rev-vdW-DF2 on r²SCAN+rVV10 geometries gives one HF molecule in low-density amorphous SiO2 network (bottleneck geometry for a single cell: centre to nearest atom of the empty glass 2.77 Å, ring composition 11 Si and 11 O, shortest guest–glass separation H···O 1.93 Å) (remark: not checked against measurements; the glass is a bond-switching model; one of the path's saddles is unconfirmed, so the barrier may be too low; a lower path may be missing) a barrier to permeation (highest point of the easiest path through the glass, relative to the free gas) of -0.18 eV and a barrier to diffusion (highest point of the easiest path through the glass, relative to the lowest site) of 0.27 eV.
PBE0-D3(BJ) on r²SCAN+rVV10 geometries predicts that one NH3 molecule in methylated silica glass (SiCOH) with three Si atoms for every two methyl groups (simulation cell Si27C18O45H54) (remark: not checked against measurements; the glass is a bond-switching model; in some cells a lower path may be missing, or what the saddle joins is unconfirmed, or the barrier is only a lower bound for its path, or the top is approximate, as no saddle converged) has a barrier to permeation (highest point of the easiest path through the glass, relative to the free gas, median over 5 cells) of -0.02 eV and a barrier to diffusion (highest point of the easiest path through the glass, relative to the lowest site, median over 5 cells) of 0.36 eV.
rev-vdW-DF2 on r²SCAN+rVV10 geometries gives one Kr atom in PSG with a 1:8 P:Si atomic ratio (modeled as Si32P4O74) (bottleneck geometry for a single cell: centre to nearest atom of the empty glass 1.37 Å, ring composition 9 Si and 9 O, shortest guest–glass separation Kr···O 2.73 Å) (remark: not checked against measurements; the glass is a bond-switching model) a barrier to permeation (highest point of the easiest path through the glass, relative to the free gas) of 1.58 eV and a barrier to diffusion (highest point of the easiest path through the glass, relative to the lowest site) of 1.88 eV.
rev-vdW-DF2 on r²SCAN+rVV10 geometries predicts that one Kr atom in F-doped silicon oxide (SiOF) with 7 at.% F (amorphous Si36F8O68 model) (bottleneck site of one supercell, within a ring formed by 11 Si and 11 O atoms, centred 1.65 Å from the closest atom of the undistorted network, shortest contact Kr···F = 2.71 Å) (remark: not checked against measurements; the glass is a bond-switching model) has a barrier to permeation (highest point of the easiest path through the glass, relative to the free gas) of 1.42 eV and a barrier to diffusion (highest point of the easiest path through the glass, relative to the lowest site) of 1.67 eV.
r²SCAN+rVV10 gives one N2 molecule in amorphous SiBCN with 8% H (modelled as Si28B24N54C8H10) (at one cell's bottleneck, in a ring of 3 Si, 4 B, 1 C and 6 N atoms, centred 1.4 Å from the nearest atom of the undisturbed glass, closest contact N to H 1.91 Å) (remark: not checked against measurements; the glass is a bond-switching model; for the intact gas, which may also react with the glass) a barrier to permeation (highest point of the easiest path through the glass, relative to the free gas) of 1.96 eV, a barrier to diffusion (highest point of the easiest path through the glass, relative to the lowest site) of 2.34 eV and a zero-point correction to the barrier to permeation of 0.07 eV.
PBE0-D3(BJ) on r²SCAN+rVV10 geometries predicts that one H2 molecule in hydrogenated amorphous carbon (a-C:H) with 36% H (modelled as C96H54) (at one cell's bottleneck, centred 1.69 Å from the nearest atom of the undisturbed glass, closest contact H to H 1.77 Å) (remark: the same calculation in r2SCAN+rVV10 missed its lab check on average over such films; the glass is a bond-switching model) has a barrier to permeation (highest point of the easiest path through the glass, relative to the free gas) of 0.51 eV and a barrier to diffusion (highest point of the easiest path through the glass, relative to the lowest site) of 0.64 eV.
r²SCAN on r²SCAN+rVV10 geometries predicts that one Kr atom in a-SiCN:H with 39 at.% H (modeled as Si36N22C28H54) (at the bottleneck of one simulation cell, centered 1.69 Å from the nearest atom of the unperturbed glass, shortest guest–host contact Kr···H 2.72 Å) (remark: not checked against measurements; the glass is a bond-switching model) has a barrier to permeation (highest point of the easiest path through the glass, relative to the free gas) of 0.55 eV and a barrier to diffusion (highest point of the easiest path through the glass, relative to the lowest site) of 0.62 eV.
rev-vdW-DF2 on r²SCAN+rVV10 geometries predicts that one HF molecule in amorphous silicon oxycarbide with 9% C and no H (modelled as Si42C10O64) (at one cell's bottleneck, in a ring of 9 Si and 9 O atoms, centred 2.42 Å from the nearest atom of the undisturbed glass, closest contact H to O 1.57 Å) (remark: not checked against measurements; the glass is a bond-switching model; for the intact gas, which may also react with the glass) has a barrier to permeation (highest point of the easiest path through the glass, relative to the free gas) of -0.10 eV and a barrier to diffusion (highest point of the easiest path through the glass, relative to the lowest site) of 0.43 eV.
r²SCAN on r²SCAN+rVV10 geometries gives one H2O molecule in amorphous Ta2O5 network (at the bottleneck of one simulation cell, centered 1.58 Å from the nearest atom of the unperturbed glass, shortest guest–host contact H···O 1.45 Å) (remark: not checked against measurements; a learned potential made the glass; bonds of the glass change; for the intact gas, which may also react with the glass; the gas reacts beyond the saddle; one of the path's saddles is unconfirmed, so the barrier may be too low; a lower path may be missing) a barrier to permeation (highest point of the easiest path through the glass, relative to the free gas) of 1.80 eV and a barrier to diffusion (highest point of the easiest path through the glass, relative to the lowest site) of 2.34 eV.
r²SCAN on r²SCAN+rVV10 geometries gives one CO2 molecule in organosilicate glass (SiCOH) with CH2 as a quarter of its bridges (modelled as Si32C16O48H32) (at one cell's bottleneck, in a ring of 7 Si and 7 O atoms, centred 2.45 Å from the nearest atom of the undisturbed glass, closest contact O to H 2.58 Å) (remark: not checked against measurements; the glass is a bond-switching model) a barrier to permeation (highest point of the easiest path through the glass, relative to the free gas) of 0.39 eV and a barrier to diffusion (highest point of the easiest path through the glass, relative to the lowest site) of 0.56 eV.
r²SCAN on r²SCAN+rVV10 geometries gives one Ne atom in amorphous Si2N2O network (in the ring of 7 Si, 6 N and 1 O forming one cell's limiting constriction, whose centre lies 1.86 Å from the nearest atom of the undistorted network, shortest contact 2.14 Å for Ne···O) (remark: not checked against measurements; a learned potential made the glass) a barrier to permeation (highest point of the easiest path through the glass, relative to the free gas) of 1.88 eV and a barrier to diffusion (highest point of the easiest path through the glass, relative to the lowest site) of 1.68 eV.
r²SCAN+rVV10 predicts that one He atom in amorphous ZrO2 network (bottleneck geometry for a single cell: centre to nearest atom of the empty glass 1.62 Å, ring composition 4 Zr and 4 O, shortest guest–glass separation He···O 1.90 Å) (remark: not checked against measurements; a learned potential made the glass) has a barrier to permeation (highest point of the easiest path through the glass, relative to the free gas) of 1.55 eV, a barrier to diffusion (highest point of the easiest path through the glass, relative to the lowest site) of 1.40 eV and a zero-point correction to the barrier to permeation of 0.08 eV.